First-principles data

Within r2SCAN, orthorhombic Ti3SbN [Cmcm] is found to have a volume of 14.8 Å^3/atom.

Within r²SCAN+U, monoclinic Li2Mn3TiO8 [C2/m] is found to have a formation enthalpy of -2.35 eV/atom.